Computed values

| formula | space group | theory | result |
|---|---|---|---|
| Y2CoGe4 | Amm2 | r2SCAN | formation energy -0.65 eV/atom |
| Ga2HfS2Se2 | P-3m1 | r2SCAN | volume 24.7 Å³/atom |
| N3Pd2Ti4 | P-3m1 | r2SCAN | shear modulus 103 GPa; Young's modulus 266 GPa |
| Cs2Cu10Na10Pt13 | C2/m | PBEsol | volume 18.9 Å³/atom |
| Ca2O3Pd | Immm | r2SCAN | net magnetic moment 0.00 μB/atom |
| PdSn3V16O48 | P2 | r2SCAN | formation energy -2.27 eV/atom |
| cubic PdSe2 | - | r2SCAN | shear modulus 13 GPa; Young's modulus 38 GPa |
| MgSnTe2 | P-3m1 | r2SCAN+rVV10 | formation energy -0.59 eV/atom |